Q: What does r2SCAN give for CsAuF4 (cesium tetrafluoroaurate(III)) (Immm)?
A: The single-axis rms displacement u_rms (Cs, 298 K) is 0.154 angstrom, the single-axis rms displacement u_rms (Au, 298 K) is 0.135 angstrom and the single-axis rms displacement u_rms (F, 298 K) is 0.192 angstrom.